Simulation summary

Q: What does r2SCAN+U give for monoclinic AuCu2Na3O6 (space group C2/m)?
A: The shear modulus is 33 GPa and the Young's modulus E is 87 GPa.

Q: What does r²SCAN give for the (10-12) surface of TaNbC2 (space group P63/mmc)?
A: The work function Φ is 4.2 eV.

Task: estimate the GGA-PBEsol result for tetragonal CdAg2SiTe4 (space group I-42m) (temperature: 300).
Answer: PBEsol phonon thermal conductivity in the c direction at 300 K from the Boltzmann transport equation 1.10 W/(m K)

Q: What does r2SCAN+U give for rhombohedral Ti2CoCaO6 (space group R3)?
A: The total magnetic moment per atom is 0.0 Bohr magnetons per atom.

Q: What does r²SCAN give for orthorhombic Cd2Ni (space group Cmcm)?
A: The volume per atom is 18 Å3/atom.

Q: What does r2SCAN+U with independent particles and r2SCAN+U's gap, where absorption reaches 1 per μm give for tetragonal WCuBa2O6 (space group I4/mmm) (remark: by direct transitions alone, 0.15 eV above the indirect gap)?
A: The optical absorption edge taken at α = 1 μm⁻¹ is 2.21 eV.

Task: estimate the r²SCAN result for NaPd3Ge2 (space group P6/mmm).
Answer: volume per atom 18 Å3/atom

Task: estimate the r2SCAN+U result for orthorhombic NiNa2O2 (space group Immm) (temperature: 300).
Answer: lattice thermal conductivity along the c axis at 300 K (BTE, r2SCAN+U) 9.55 W/(m K)

Q: What does linear response in r2SCAN give for hexagonal V4SiC3 (space group P6_3/mmc)?
A: The λ is 0.78.

Q: What does r²SCAN give for rhombohedral ordered Mg0.8Cd0.2Zn3Cu3Ag (space group R-3m)?
A: The D_calc is 8.03 g/cm3, the formation energy with respect to competing phases is 95 meV/atom, the cohesive energy (E_coh) is 2.60 eV per atom and the electronic density of states at the Fermi level N(EF) is 0.25 per eV per atom.

Q: What does r2SCAN+rVV10 give for chalcopyrite beryllium silicon nitride (space group I-42d)?
A: The bulk elastic modulus is 241 GPa.

Q: What does r²SCAN give for hexagonal Os3Sc2Si(10-13) surface (space group P6_3/mmc)?
A: The surface energy per unit area is 2.1 J/m².